Formula & Space group & Case & Functional & Remark & Result & experiment \\
\hline
Pt$_3$Te$_5$Se & No. 146 & - & r²SCAN+D3(BJ) & - & ρ 9.936 g cm⁻³; average nearest-neighbor distance 2.641 angstrom; cell length a 6.911 angstrom; c-axis length 15.79 angstrom; average distance from Se to its 3 nearest neighbors 2.586 angstrom; average distance from Te to its 3 nearest neighbors 2.687 angstrom & - \\
Ti$_3$NbRu & No. 160 & - & rev-vdW-DF2 & - & DOS near E$_F$ (about ±0.4 eV) 1.117 states/eV per atom; ΔH$_{mix}$ relative to Ti$_4$Ru (R-3m) and Nb$_4$Ru (R-3m) -6.027 meV atom⁻¹ & - \\
YMn2Hg & R3m & - & GGA-PBEsol & doubtful & calculated E$_{gap}$ 0.00 eV & - \\
antifluorite Mg$_2$C & - & - & MACE-MPA-0 (machine-learned potential) & - & volume per atom 13.5 Å³/atom & - \\
Sc$_2$H$_2$FBr$_3$ & No. 156 & - & HISS & - & calculated min. direct gap 4.548 eV & - \\
ordered SnS$_{0.25}$Se$_{1.75}$ & No. 156 & lattice parameters set to Pt$_4$SSe$_7$ values & r²SCAN+D3(BJ) & - & average nearest-neighbor distance 2.620 angstrom; mean bond length between the Sn site and its 6 nearest neighbours 2.624 angstrom & - \\
ordered Mg$_{0.2}$Cd$_{0.4}$Zn$_{0.4}$Se & No. 119 & - & HSE & without LO-TO splitting & highest-frequency Γ mode without LO–TO splitting 319 cm-1 & - \\
Cd2La2Sb2N & I4/mmm & on the lattice of Mg2La2Sb2N & mBEEF & - & DOS near E$_F$ (about ±0.2 eV) 0.366 states/eV per atom & - \\
MoRhCu$_2$ & No. 123 & lattice parameters set to TiRhCu$_2$ values & HSE & - & calculated E$_{gap}$ 0.00 eV & - \\
CaYLiS$_3$ & No. 12 & - & r²SCAN & - & volume per atom 21.2 Å³/atom & - \\
HfMoSe4 & C2/m & - & r²SCAN+rVV10 & - & mean bond length between the Mo site and its 6 nearest neighbours 2.597 angstrom & - \\
CrCo4 & I4/m & - & PET-OMat-S (machine-learned potential) & - & G$_{Hill}$ 114.1 GPa; aggregate Young's modulus Y (VRH) 264.4 GPa; elastic stiffness c11 253.1 GPa; elastic stiffness c12 50.61 GPa; elastic stiffness c13 84.56 GPa; elastic stiffness c33 216.4 GPa & - \\
SnBiSe3 & R-3 & - & BEEF-vdW & - & G$_{Hill}$ 7.85 GPa; aggregate Young's modulus Y (VRH) 19.83 GPa; elastic stiffness c11 54.65 GPa; elastic stiffness c12 17.11 GPa; elastic stiffness c13 4.54 GPa & - \\
TaMnFeSn & No. 216 & - & LDA & - & formation enthalpy -0.19 eV per atom & - \\
NbRh$_3$Ga$_2$ & No. 123 & - & SevenNet-0 (machine-learned potential) & - & volume per atom 14.6 Å³/atom & - \\
ordered GaAs$_{0.5}$P$_{0.5}$ & No. 115 & periodic 3/3 multilayer & r²SCAN & - & average κ$_L$ at room temperature 33.71 W/(m K); lattice thermal conductivity perpendicular to the c axis at room temperature 38.08 W/(m K); c-axis component of the lattice thermal conductivity tensor at room temperature 24.98 W/(m K); isotopically pure lattice thermal conductivity κ$_{pure}$ at room temperature, averaged over x, y and z 34.67 W/(m K) & GaAs0.5P0.5 (alloy, F-43m): thermal conductivity = 0.14 W/(cm K) (polycrystal, 273 K, Te-, Se- or Si-doped, n = 2-4e18 cm-3) \\